r²SCAN+rVV10 predicts that antipolar Pbca-Hf0.5Zr0.5O2 with 6.25% of the host cations replaced by yttrium and 1.56% of the oxygen sites left vacant to compensate (clamped to the polar phase's (001) plane at +3% biaxial strain, in its own lowest orientation, one quasi-random Hf15Zr15Y2O63 cell) has an effective coordination number of Y of 6.4, a d_mean(Y), bond length of 2.280 Å, an effective coordination number of Hf of 6.7, a d_mean(Hf), bond length of 2.152 Å, an effective coordination number of Zr of 6.6 and a d_mean(Zr), bond length of 2.164 Å.